Computed values

- DyRu2Ge2 in I4/mmm: r2SCAN E_f -0.71 eV per atom